First-principles data

compound & space group & functional & result \\
\hline
Mg11InY16Ga4 & I4/mmm & HSE06 hybrid DFT & density of states within about 0.4 eV of the Fermi level 0.641 states/eV per atom \\
Hf4Te3SeH4I4 & R3m & HSE06+D3 & volume 22.0 Å³/atom \\